Computed values

CH3C(C)CHCCH3 adsorbed on Ru(0001) | RPBE//rev-vdW-DF2 (remark: the same calculation in rev-vdW-DF2 missed its lab check) | formation energy w.r.t. CH₄(g) + H₂(g) 6.29 eV
SiH₂* on Mo(111) | optB88-vdW//rev-vdW-DF2 (remark: the same calculation in rev-vdW-DF2 missed its lab check) | formation energy w.r.t. SiH₄(g) + H₂(g) -2.04 eV